First-principles data

GeSi4 in R3m, No. 160, neutral Si self-interstitial (Si_i), 40-atom cell, Si-rich by SCAN (remark: doubtful: it includes the strain energy of another functional's geometry) => E_form 4.2 eV
In2GeSiO7 in Cm, No. 8 by SevenNet-l3i5 (machine-learned potential) => volume 13 Å³ per atom
MnP-type NiGe(100), 13.3 Å film by PBE => surface energy γ 1.9 J/m^2
NbSe2, As substituting for Se in a sheet, under -0.75% of biaxial strain in its plane, 4.17% As by PBEsol => workfunction 5.6 eV
orthorhombic ZnSiN2 by PBE+D3(BJ) => computed largest gap near EF 3.334 eV, computed energy separation between the highest filled and lowest empty states 3.334 eV
SnGeO4(001) in P21/c, No. 14, 9.8 Å film by RPBE => VBM depth below vacuum 7.2 eV
In3GaAs2P2 in Amm2, No. 38 by MACE-MPA-0+D3(BJ) (machine-learned potential) => Voigt–Reuss–Hill shear modulus 25.76 GPa, Hill-averaged Young's modulus 68.40 GPa, excess enthalpy over a mechanical mixture of Amm2 In3GaP4 and Amm2 In3GaAs4 -4.894 meV atom⁻¹, isotropic Poisson ratio (VRH) 0.328, Vickers hardness HV from an empirical formula 3.890 GPa, longitudinal wave velocity of the polycrystalline aggregate 4.468 km/s
Ni2AsI, (11-20) film, about 8 Å thick (on the ordered crystal's own axes) by PBE => workfunction 4.6 eV